Calculated properties

| crystal | space group | theory | result |
|---|---|---|---|
| Ba2 In1 Ir1 O6 | C2/m, monoclinic | r2SCAN | E_VBM − E_VBM(opposite spin) 0.33 eV; conduction band edge splitting ΔEc between spin channels 1.81 eV |
| Ag3 Mn4 O12 Sr1 | Im-3, cubic | r2SCAN+U | formation energy per atom -1.50 eV per atom |